DFT results

| Crystal | Symmetry | System | Theory | N(E) within ~0.2 eV of E_F [states/eV per atom] |
|---|---|---|---|---|
| CdGe3C2 | P3m1 | at 5 GPa | PBEsol | 0.254 |